Crystal, Symmetry, Functional, Effective mass of electrons [mₑ]
ordered CdAl0.5In1.5S4, R-3m, r²SCAN, 0.16